First-principles data

PBEsol on HSE06 geometries predicts that the Be$_{\mathrm{C}}$ defect in cubic diamond (C) (charge -1, spin 1/2, about C3v symmetry, nucleus: C with 4 C at 1.50 to 1.55 Å, 1.5 Å from the atom with the most spin, mean of 3 alike) has an isotropic HFCC for ¹³C of -6.54 MHz, a dipolar ¹³C hyperfine coupling constant T (A∥ = a$_{iso}$ + 2T) of 2.16 MHz and a local spin population from Voronoi analysis of 0.011 electrons. ωB97X-D3(BJ) gives the gas-phase ligand exchange Mo((CH3)3CN)2(N(CH3)2)2 + SiH2Cl2 → Mo((CH3)3CN)2(N(CH3)2)Cl + SiH2ClN(CH3)2 a distance between the Mo and N atoms of the reacting bond in the first reactant of 1.96 angstrom, a Mayer bond order of the reacting Mo-N bond in the first reactant of 0.81, an atomic charge of Mo in the first reactant from Hirshfeld population analysis of 0.76 e, a reacting Si-Cl bond distance in reactant 2 of 2.04 angstrom, a Si–Cl Mayer bond order in the second reactant (reacting bond) of 1.18 and a Hirshfeld charge at the Si center of the second reactant of 0.35 e. ωB97M-V/SMD//B3LYP-D4 predicts that the breaking of the Hf-O bond in a cluster model of HfO$_{2}$, Hf(OH)$_{3}$-OHf(OH)$_{3}$, on reaction with H$_{3}$PO$_{4}$ in the aqueous phase (1 further explicit water, 1 mol/L etchant, metal-first pathway (the new group binds the metal first)) (remark: this method missed its lab check; the change with temperature is unreliable; the metal has fewer neighbors than in many solids, so may react far more easily than its film; the metal may hold too few waters; ωB97M-V's barriers on metals are below measured ones; forms with a further bridge, which can be much lower, were left out) has an activation free energy at 80 °C (largest rise from the reactants or any earlier minimum, on or off the pathway) of 62.2 kJ mol⁻¹, a log10(k$_{Eyring}$/s⁻¹) per bond at 80 °C with 1 mol/L etchant of 3.7, an activation free energy at 160 °C (largest rise from the reactants or any earlier minimum, on or off the pathway) of 66.0 kJ mol⁻¹ and a log10(k$_{Eyring}$/s⁻¹) per bond at 160 °C with 1 mol/L etchant of 5.0. r²SCAN predicts that the Cl$_{\mathrm{S}}$–V$_{\mathrm{S}}$ complex in zincblende ZnS [F-43m, no. 216] (minimum-energy configuration at every charge state) (remark: the pair may not be bound; not checked against measurements) has a trap level E$_{t}$ − E$_{v}$ (3+/+) of 0.65 eV, a ∂(ε(+3/+1) − E$_{VBM}$)/∂P of -130 meV/GPa and a pressure coefficient of the energy separation from the (+3/+1) level up to the CBM of 188 meV/GPa. HSE06 gives the S$_{\mathrm{As}}$–H$_{\mathrm{i}}$ complex in zincblende GaAs (charge +1, spin 1/2, about C3v symmetry, nucleus: Ga with 4 As at 2.44 to 2.45 Å, 6.78 Å from the atom with the most spin, mean of 3 alike) (remark: this charge is never the stable one) a local spin population from Voronoi analysis of 0.015 electrons, a s-projected spin magnetization within the atom's PAW sphere of 0.003 electrons, a PAW-sphere p spin population of the atom of 0.007 electrons and a d-orbital spin population in the atom's PAW sphere of 0.003 electrons. rev-vdW-DF2 gives adsorbed RhCl₃ on Rh(111) with preadsorbed Cl at 6.0 atoms/nm² (lateral cell area: 1.01 nm²) (remark: an adsorbed state may be short-lived) a nearest-neighbor distance from adsorbate Rh to surface Rh of 2.44 angstrom, a d(Cl_ads–Rh_surf), shortest of 2.33 angstrom and a maximum Rh-Cl bond length within the adsorbate of 2.36 angstrom. PBEsol predicts that diffusion of the interstitial Cu in bulk rock-salt ZrN (remark: not checked against measurements) has a migration energy of 0.89 eV. RPBE predicts that Lu$_{2}$Ni$_{2}$Al [Immm, no. 71] (remark: not checked against measurements) has an a-axis ρ₀λ figure of merit in the constant-mean-free-path approximation of 9.18 ×10⁻¹⁶ Ω m², a ρ₀λ product along b (constant mean free path approximation) of 26.0 ×10⁻¹⁶ Ω m², a ρλ along the c axis at constant λ of 13.1 ×10⁻¹⁶ Ω m² and a ρλ averaged over directions at constant λ of 13.4 ×10⁻¹⁶ Ω m². r²SCAN+rVV10 gives ZrO$_{2}$, tetragonal, S.G. P42/nmc, cation sites 6.25% Sc and 3.12% W (zero external stress, random alloy modelled by one Zr$_{29}$Sc$_{2}$WO$_{64}$ SQS) (remark: the cell is held, and may deform if free) an effective frequency of the polar phonons of 214 cm-1. r²SCAN on HSE06 geometries gives the Ga$_{\mathrm{Al}}$–Hf$_{\mathrm{Al}}$ complex in θ-Al$_{2}$O$_{3}$ (charge 0, spin 1/2, on the Al site with 4 O at a mean 1.77 Å and the Al site with 6 O at a mean 1.93 Å, about C1 symmetry, nucleus: Ga with 4 O at 1.86 to 1.87 Å, part of the defect, 2.93 Å from the atom with the most spin) (remark: this charge is never the stable one) a ⁶⁹Ga quadrupole coupling constant of 15.5 MHz and a local spin population from Voronoi analysis of 0.167 electrons. r²SCAN gives Mg on Si's site next to interstitial F in 4H-SiC [P63mc] (4H polytype, charge -1, C1 but nearly Cs symmetry, atom: the defect's Mg, with 1 F, 4 C and 3 Si as neighbours) (remark: the structure changed as it relaxed; further local modes may be missing) a maximum eigenvalue of the atom's 3×3 on-site Hessian block (all other atoms frozen) of 24.1 eV/Å², an on-site IFC (intermediate axis, other atoms fixed) of 18.3 eV/Å² and a minimum principal value of the onsite force-constant tensor Φ$_{ii}$ (all other atoms clamped) of 15.4 eV/Å². RPBE ΔSCF on r²SCAN+rVV10 geometries gives a W atom (in Cl4W; bonded to 4 Cl, and to N of the surface) of the adsorbed product of the step WCl5 → WCl4* + Cl* on clean TiN(100) (areal coverage of 0.86 per square nanometer) (remark: its lab check passed, but had no case like this; may be in another magnetic state; its calibration, in a metal, may not carry over; the product may have lower forms; less sure for a transition metal in a compound) a W 4f7/2 core-level binding energy relative to E$_{F}$ (calibrated against one experimental peak) of 31.89 eV. LAK on r²SCAN geometries predicts that an H atom (of a hydroxyl; nearest O at 0.977 and 2.06 Å; its O has Zn at 2.10 Å (which has 5 O), In at 2.16 Å (6 O), In at 2.23 Å (5 O)) at interstitial H (charge +1; as a hydroxyl; nearest metals Zn at 2.4 Å, Zn at 2.5 Å, Zn at 2.5 Å, In at 2.6 Å and In at 2.7 Å) in amorphous oxide with a metal composition of In:Ga:Zn = 5:1:3 (remark: such values missed their lab check, which had only other elements; a learned potential made the glass; the structure isn't a minimum in HSE06; includes a lasting rearrangement of the glass) has a ²H quadrupole coupling C_Q (eQV_zz/h) of 0.261 MHz and a η (EFG) of 0.02. r²SCAN with a full core hole predicts that an O atom (neighbours Ga at 1.81 Å (which has 4 O), Ga at 1.95 Å (5 O), In at 2.22 Å (6 O); 2.66 Å from the defect) at an O vacancy (charge 0; the missing O was bonded to 1 In and 3 Ga; nearest metals Ga at 1.6 Å, Ga at 1.7 Å, Ga at 2.3 Å, In at 2.7 Å and Ga at 3.2 Å) in a-InGaO (In:Ga = 1:2) (broadening of 1 eV, energy axis shifted so the ZnO peak matches experiment) (remark: such values missed their lab check; a learned potential made the glass) has an onset energy of the oxygen K-edge NEXAFS spectrum at the 0.25 Mb level of 531.89 eV, an O K-edge absorption centroid position in the 528–548 eV window of 538.66 eV, an energy of the 1st of 5 peaks in the oxygen K-edge X-ray absorption spectrum of 533.0 eV, a position of the 2nd of 5 oxygen K-edge absorption peaks of 534.5 eV, an oxygen K-edge NEXAFS peak position (3rd peak out of 5) of 536.2 eV and an oxygen K-edge absorption peak energy (4th of 5 peaks) of 539.0 eV. ωB97M-V//ωB97X-D3(BJ) predicts that the gas-phase dissociative ionization e⁻ + Co(CO)(NO)(NMe3) → Co(CO)(NO)⁺ + NMe3 + 2 e⁻ (remark: not checked against measurements; spin-contaminated) has a 0 K thermochemical threshold energy of 8.44 eV. PBEsol ΔSCF on r²SCAN+rVV10 geometries predicts that a surface Ga atom (bonded to 4 O; 0.7 Å below the adsorbate-free surface's top heavy atom) beside reacted H2 (split into H (on Ga) and H (on O)) on bare β-Ga2O3(010) (coverage 0.73 per nm²) (remark: its lab check passed, but had no case like this; the surface is metastable, as it has a lower form; other products may be lower) has a Ga 2p3/2 binding energy shift relative to the substrate peak of 0.91 eV.